{"formula": "hydrogenated a-SiC containing 42 atom % H (Si40C44H60 supercell)", "case": "reaction Si-CH3 + H2S → Si-SH + CH4 of one molecule with one Si-CH3 bond, at a representative 1.89 Å Si–C bond, with the attacked Si coordinated by 4 C, and the leaving C by 3 H and 1 Si at 111°, 111° and 112° to that bond", "xc": "PBE0-D3(BJ) on r2SCAN+rVV10 geometries", "remark": "not checked against measurements; the glass is a bond-switching model", "energy of the molecule beside the bond before it reacts (relative to the free gas and the empty glass) [eV]": 0.62}
{"formula": "reaction Ru(cod)(CO)3* → Ru(cyclo[CCH2CH2CHCHCH2CH2CH])(CO)3* + H* on Ru(0001) precovered with 10.1 H per nm²", "case": "1.59 nm² cell, cod: 1,5-cyclooctadiene", "xc": "harmonic transition-state theory on rev-vdW-DF2", "remark": "this method missed its lab check on clean surfaces' barriers; a bond is so stretched that an adsorbate may be little more than its pieces; a ligand is bound by another atom than usual; the barrier may be far too high, as the path may not begin at the reactant's lowest pose; the search may have missed a lower arrangement of the layer; only an estimate, as no saddle converged; may be too fast, as any rise to the separated fragments isn't counted", "log10 of the forward rate constant in s⁻¹ (200 °C)": 9.9, "log10 of the forward rate constant in s⁻¹ (300 °C)": 10.5, "log10 of the forward rate constant in s⁻¹ (400 °C)": 10.9}
{"formula": "adsorbate-free W(110)", "case": "surface W atom (bonded to 10 W, and to C of the adsorbate; 0.1 Å below the adsorbate-free surface's top heavy atom; one of 2 alike) beside intact adsorbed RuCpEt(CO)2, adsorbate coverage of 0.88 per nm²", "xc": "r2SCAN on r2SCAN+rVV10 geometries", "Bader charge of W (ground state) [e]": 0.27, "Bader charge of W (with the core hole, counting its charge) [e]": -0.35, "range of the initial-state W 4f7/2 shifts over the like atoms (highest less lowest) [eV]": 0.23}
{"formula": "H adsorbed on clean NbN(100), coverage 15.5 nm⁻²", "case": "0.78 nm² supercell", "xc": "r2SCAN+rVV10", "remark": "a rebuilt layer, which a real surface needn't reach", "number of broken back bonds in the cell": 8}